First-principles data

| Compound | Symmetry | Case | Theory | Remark | Result |
|---|---|---|---|---|---|
| Ga4Al2N5Sb | Cm | - | BLYP | doubtful | near-Fermi-level density of states (DOS, window half-width ≈ 0.4 eV) 0.173 states/eV per atom |
| NbW3Se5Te3 | P3m1 | +3% uniaxial strain along [0001] | r²SCAN+SOC | - | near-Fermi-level density of states (DOS, window half-width ≈ 0.4 eV) 0.263 states/eV per atom |
| NiZn2O4 | Imma | -2.25% biaxial strain in (010), no Poisson relaxation | DFT-PBEsol | doubtful: the average over energy may be far from the value at the Fermi level itself, and can even change the other way | near-Fermi-level density of states (DOS, window half-width ≈ 0.4 eV) 0.377 states/eV per atom |
| Hg4Sn4S2Te5Se | P2/m | - | v2-sregTM | - | near-Fermi-level density of states (DOS, window half-width ≈ 0.4 eV) 0.343 states/eV per atom |
| Ti3Cu4SiGe | P-62m | - | OFR2 | - | near-Fermi-level density of states (DOS, window half-width ≈ 0.4 eV) 0.524 states/eV per atom |
| WNbO4 | I41md | constrained to the WVO4 lattice | AM05+U | - | near-Fermi-level density of states (DOS, window half-width ≈ 0.4 eV) 0.294 states/eV per atom |
| Nb15Co | Cmmm | -0.8% strain applied along the [010] axis | DFT-PBEsol | - | near-Fermi-level density of states (DOS, window half-width ≈ 0.4 eV) 1.170 states/eV per atom; E_strain 0.375 meV atom⁻¹; applied uniaxial stress (σ > 0 for tension) -0.764 GPa |
| Nb2CoIrNi8 | P-4m2 | +1.6% strain applied along the [100] axis | DFT-PBEsol | - | near-Fermi-level density of states (DOS, window half-width ≈ 0.4 eV) 1.101 states/eV per atom; spin polarization ratio near the Fermi energy -27.63 %; largest local spin magnetic moment μ_spin 1.458 Bohr magnetons; E_strain 2.780 meV atom⁻¹; applied uniaxial stress (σ > 0 for tension) 4.876 GPa |
| GeSn10C3 | R3m | - | DFT (LDA) | - | near-Fermi-level density of states (DOS, window half-width ≈ 0.4 eV) 0.361 states/eV per atom |
| MnRh2Pb4 | P4/mmm | - | r²SCAN+rVV10 | not the ground state | near-Fermi-level density of states (DOS, window half-width ≈ 0.4 eV) 0.587 states/eV per atom; largest local spin magnetic moment μ_spin 4.251 Bohr magnetons |
| ordered Ba0.5Sr0.5AgP0.5Sb0.5 | Imm2 | - | DFT (LDA) | - | near-Fermi-level density of states (DOS, window half-width ≈ 0.4 eV) 0.139 states/eV per atom |
| W2Co3NiSi6 | R3m | - | vdW-DF-C09 | - | near-Fermi-level density of states (DOS, window half-width ≈ 0.4 eV) 0.479 states/eV per atom |
| W2S | C2/m | - | MVS | - | near-Fermi-level density of states (DOS, window half-width ≈ 0.4 eV) 0.462 states/eV per atom |
| Cu6S5Se | C222 | - | DFT-r2SCAN | - | near-Fermi-level density of states (DOS, window half-width ≈ 0.4 eV) 0.757 states/eV per atom |
| TiPtS2Se2 | P-3m1 | - | r²SCAN+rVV10 | - | near-Fermi-level density of states (DOS, window half-width ≈ 0.4 eV) 0.246 states/eV per atom |
| Nb4CuTe8 | F-43m | - | DFT-HSE06 | - | near-Fermi-level density of states (DOS, window half-width ≈ 0.4 eV) 0.679 states/eV per atom |
| V3GaC2 | P63/mmc | - | revTPSS | - | near-Fermi-level density of states (DOS, window half-width ≈ 0.4 eV) 0.533 states/eV per atom |
| ordered Si4Sn0.5Ge2.5C | Fmm2 | - | SOGGA11 | - | near-Fermi-level density of states (DOS, window half-width ≈ 0.4 eV) 0.170 states/eV per atom |
| Ti3ZrIn2C2 | P-3m1 | on the lattice of Hf3ZrIn2C2 | DFT-PBEsol | - | near-Fermi-level density of states (DOS, window half-width ≈ 0.4 eV) 0.418 states/eV per atom |
| Zr8Cu2FeNi | P422 | +1.8% [001]/[110] shear strain | DFT-HSE06 | - | near-Fermi-level density of states (DOS, window half-width ≈ 0.4 eV) 0.838 states/eV per atom; E_strain 0.373 meV atom⁻¹; shear component of the stress tensor 0.371 GPa |
| W2TiMoTe8 | Pmm2 | - | DFT-HSE06 | - | near-Fermi-level density of states (DOS, window half-width ≈ 0.4 eV) 0.265 states/eV per atom |
| MnCo3Al2 | P-3m1 | - | PBEsol+SOC | - | near-Fermi-level density of states (DOS, window half-width ≈ 0.4 eV) 0.609 states/eV per atom; largest local spin magnetic moment μ_spin 2.685 Bohr magnetons; largest orbital moment magnitude on any atom 0.016 Bohr magnetons |
| Y4Co2Sn5 | C2/m | - | DFT-r2SCAN | - | near-Fermi-level density of states (DOS, window half-width ≈ 0.4 eV) 0.599 states/eV per atom |
| Sn7Ge5 | Cm | - | r²SCAN+rVV10 | - | near-Fermi-level density of states (DOS, window half-width ≈ 0.4 eV) 0.369 states/eV per atom |